Calculated properties

- WAl<sub>5</sub> [P-1, #2], neutral W vacancy, supercell of 36 atoms, under tungsten-rich conditions: r²SCAN formation energy 2.7 eV
- Zr<sub>6</sub>CoAs<sub>2</sub> [P31m, #157], neutral Zr self-interstitial, supercell size: 27 atoms, reference: pure elements: HSE06 (remark: doubtful: it includes the strain energy of another functional's geometry) formation energy 5.2 eV
- Ga<sub>6</sub>AlAs<sub>5</sub>Sb<sub>2</sub> [I-4m2, #119], neutral As vacancy (site 3 of 3), supercell size: 28 atoms, reference: pure elements: BEEF-vdW (remark: doubtful: it includes the strain energy of another functional's geometry) formation energy 2.4 eV
- Sc<sub>2</sub>I<sub>3</sub> [C2/m, #12], neutral I vacancy (site 1 of 3), supercell of 30 atoms, under scandium-rich conditions: HSE06+D3(BJ) (remark: doubtful: it includes the strain energy of another functional's geometry) formation energy 1.3 eV